Simulation summary

Q: What does r2SCAN+rVV10 give for the (001) surface of strontium aluminum antimonide Sr₃AlSb₃ [Cmce]?
A: The specific surface energy is 0.46 J m⁻².